Calculated properties

formula; system; method; remark; result
Si3N4 with an overlayer of SiO2; "Si dangling bond (backed by two N and one O) (charge +1; 1.9 Å into the amorphous Si3N4 from the interface; nearest its centre are Si at 0.0 Å, O at 1.6 Å and N at 1.7 Å) in a stack"; PBEsol on HSE06 geometries; "atoms' shifts narrowly missed their lab check; one small model of the interface"; "initial-state N 1s BE shift due to the defect for the atom with the higher of 2 distinct values 3.1 Å from its center 0.65 eV; initial-state Si 2p binding energy shift due to the defect, for a single atom 3.2 Å from the defect centre 0.61 eV; defect-induced N 1s BE shift without final-state effects (one atom 3.2 Å from the defect center, lower signed value of the 2 site types there) 0.49 eV; initial-state N 1s BE shift due to the defect for the atom with the higher of 2 distinct values 3.2 Å from its center 0.61 eV"
the reaction CF3* → CF2* + F* on Ir(211); -; harmonic transition-state theory on rev-vdW-DF2; this method missed its lab check on barriers; "200 °C forward rate constant, log10(k/s⁻¹) 12.1; 300 °C forward rate constant, log10(k/s⁻¹) 12.2; 400 °C forward rate constant, log10(k/s⁻¹) 12.3; log10 of the reverse rate coefficient in s⁻¹ per surface site at 300 °C, for unit coverages of the reacting species 5.3"
Si (Fd-3m) with Ge on 1.85% of the Si sites (9.2×10²⁰ cm⁻³); periodic array of neutral dopants, at the undoped r2SCAN lattice, no spin-orbit coupling; TASK on r2SCAN geometries; the same calculation in HSE06 missed its lab check; computed Δ(EC − EV) on doping for the host-like band edges -0.006 eV
diamond-cubic germanium; C_i, total spin moment of 1 μB in the +1 charge state and 0 μB in the 0 charge state; DFT (r2SCAN); "the spin is unsure; such values missed their lab check"; "energy released on relaxing charge state +1 from the equilibrium geometry of charge state 0 to its own 0.24 eV; Huang–Rhys factor S for relaxation in charge state +1 from the geometry of charge state 0 12; ħΩ (charge +1, +1/0 configuration coordinate) 20 meV; energy released on relaxing charge state 0 from the equilibrium geometry of charge state +1 to its own 0.11 eV; Huang–Rhys factor S for relaxation in charge state 0 from the geometry of charge state +1 7.9; ħΩ (charge 0, +1/0 configuration coordinate) 14 meV"
SiCl2 on bare TiO2 anatase (101); adsorbed as the whole molecule, 0.86 per square nanometre; r2SCAN+rVV10; "not checked against measurements; the gap nearly closes, so it's sensitive to the cell and method"; binding energy to the surface (negative if bound) -3.43 eV
(20-21) twin boundary in WC-type WC; -; DFT (r2SCAN); not checked against measurements; "grain boundary formation energy 2.757 J m⁻²; excess volume per area, ΔV/A -0.01 Å"
H⁻ + InF⁺ ion-pair channel of gas-phase InHF under electron impact; -; ωB97M-V//ωB97X-D3(BJ); not checked against measurements; thermodynamic threshold energy at 0 K 9.96 eV
beta-silicon nitride; P_Si–P_Si, charge -1, spin 1/2, about C1 symmetry, nucleus: P with 4 N at 1.54 to 1.70 Å, part of the defect, 4.57 Å from the atom with the most spin; r2SCAN on HSE06 geometries; this charge is never the stable one; atomic spin population (Voronoi partitioning) 0.000 electrons